Within PET-OMAD-S (machine-learned potential), Mg₂CuAl in No. 38 (remark: without LO-TO splitting) is found to have a highest phonon wavenumber at q = 0 (without LO–TO splitting) of 324 1/cm.